Simulation summary

formula & system & functional & remark & shift in C 1s core-electron binding energy from that of C bonded to 3 H and C in gas-phase SiH2(NEt2)2 [eV] \\
\hline
dried amorphous SiO2, with strained, exposed Si and 1.4 free OH per nm² & C atom (bonded to 3 H and C; 3.8 Å above the adsorbate-free surface's top heavy atom; one of 2 alike) of intact adsorbed SiH2(NEt2)2, coverage 0.69 per nm² & PBEsol ΔSCF on r²SCAN+rVV10 geometries & not checked against measurements; one small patch, and a learned potential made the glass; the surface is metastable, as it has a lower form; at best metastable, as a reacted form is lower & 1.01 \\